Computed values

Q: What does DFT (r2SCAN) give for tellurium(VI) oxide [R3̄c] (uniaxial [0001] strain of +1.6%)?
A: The strain energy is 2.009 meV per atom and the uniaxial tensile stress (negative in compression) is 3.609 GPa.

Q: What does HISS give for Mg3Cd3S4Te2 [P3m1]?
A: The electron effective mass is 0.22 mₑ.

Q: What does BEEF-vdW give for Zr₂HfS₄Se₂ [P3̄m1]?
A: The heat of formation is -1.54 eV/atom.

Task: estimate the WC result for GaBP2 [P-4m2] (-0.5% uniaxial strain along [001]).
Answer: strain energy 0.238 meV per atom and uniaxial tensile stress (negative in compression) -0.931 GPa

Task: estimate the hybrid DFT (HSE06) result for LaTlSeTe [R3m].
Answer: theoretical Eg 1.86 eV

Q: What does hybrid DFT (HSE06) give for Si₂Ge₃C [Imm2] (biaxial ε∥ = -0.5%, (001) plane)?
A: The volume per atom is 17.7 Å³/atom.

Task: estimate the r2SCAN+D3(BJ) result for Cs2K2OI2 [I4/mmm].
Answer: volume per atom 39.2 Å³/atom

Task: estimate the DFT-PBEsol result for RbCsAg3AuP2 [Cm].
Answer: volume per atom 31.3 Å³/atom